DFT (LDA) run on monoclinic Rb2PbGeO4 in C2 (remark: doubtful: it includes the strain energy of another functional's geometry) finished: formation energy = -1.75 eV/atom
PET-OMAD-S (machine-learned potential) run on trigonal BAl7N8 in P3m1 finished: formation energy = -1.35 eV/atom
DFT-r2SCAN run on Al2AsSb in P-4m2 finished: formation energy = -0.41 eV/atom
DFT (LDA) run on Ga2CO in P3m1 (remark: doubtful: it includes the strain energy of another functional's geometry) finished: formation energy = -0.51 eV/atom
PBEsol+D3(BJ) run on monoclinic In2AlGaN3As in Cm (remark: doubtful: it includes the strain energy of another functional's geometry) finished: formation energy = -0.29 eV/atom
DFT-PBE run on ordered Mo0.5W0.5Te2, isolated sheet finished: formation energy = -0.17 eV/atom
MACE-MPA-0 (machine-learned potential) run on V5NbC3N3 in P3m1 finished: formation energy = -0.75 eV/atom
WC run on rhombohedral TiGe2N4 in R3m finished: formation energy = -0.66 eV/atom
DFT-PBEsol run on orthorhombic ordered Ta0.5Nb0.5C in Ama2 finished: formation energy = -0.23 eV/atom
PET-MAD-S 1.6 (machine-learned potential) run on orthorhombic ordered Sn0.5Si1.5GeC in Pmm2 (remark: doubtful: it relaxed to a cell whose proportions differ from the given one's by over 8%) finished: formation energy = 0.40 eV/atom
DFT-PBEsol run on AuCuSnBi in P3m1 finished: formation energy = -0.06 eV/atom
DFT-PBEsol run on tetragonal Sr2NiVO6 in P4/mmm finished: formation energy = -2.36 eV/atom
DFT-PBE run on hexagonal Ti6AlSiC4 in P-6m2 finished: formation energy = -0.85 eV/atom
rev-vdW-DF2 run on rhombohedral PbSiPAs in R3m finished: formation energy = 0.06 eV/atom
PBEsol+SOC run on V2SeS in P-6m2 (remark: doubtful: it includes the strain energy of another functional's geometry) finished: formation energy = -0.81 eV/atom
DFT-PBEsol run on hexagonal TiSiC2 in P63mc finished: formation energy = -0.10 eV/atom
PET-OMat-S (machine-learned potential) run on Mg3Zn5S7Se in P3m1 finished: formation energy = -1.02 eV/atom
DFT (LDA) run on hexagonal NaGaSeTe in P-6m2 finished: formation energy = -0.19 eV/atom
PET-OMat-S (machine-learned potential) run on orthorhombic Co3Ru3Ni2 in Pmm2 finished: formation energy = 0.13 eV/atom
revPBE run on hexagonal molybdenum mononitride in P63mc finished: formation energy = -0.22 eV/atom [lab value: MoN (phase not stated): formation enthalpy -17 kcal/mol]
PET-MAD-S 1.6 (machine-learned potential) run on orthorhombic K2AgSbS4 in Fddd finished: formation energy = -0.77 eV/atom
PBE+U run on orthorhombic RbKVO3 in Cmcm finished: formation energy = -2.23 eV/atom
DFT-PBEsol run on hexagonal Ta3Ru3Ge2Si in P-6 finished: formation energy = -0.48 eV/atom
SevenNet-l3i5 (machine-learned potential) run on orthorhombic Li2PdO2 in Immm finished: formation energy = -1.35 eV/atom
PET-OMat-S (machine-learned potential) run on AlBAsSb in R3m finished: formation energy = 0.29 eV/atom
DFT-PBE run on trigonal VTa5C6 in P-3m1 (remark: doubtful: it includes the strain energy of another functional's geometry) finished: formation energy = -0.65 eV/atom
rev-vdW-DF2 run on rhombohedral Ga2Se2Te in R-3m finished: formation energy = -0.34 eV/atom
DFT-PBEsol run on cubic CdCuGa4O8 in F-43m finished: formation energy = -1.61 eV/atom
DFT (LDA) run on L12 Ni3Au finished: formation energy = 0.11 eV/atom
optB88-vdW run on Ta2VC3 in I4/mmm (remark: doubtful: it includes the strain energy of another functional's geometry) finished: formation energy = -0.62 eV/atom
DFT-PBEsol run on rhombohedral Li2Cd2NSb in R3m finished: formation energy = -0.05 eV/atom
DFT-r2SCAN run on monoclinic Fe2BSb in P21 (remark: doubtful: it includes the strain energy of another functional's geometry) finished: formation energy = 0.29 eV/atom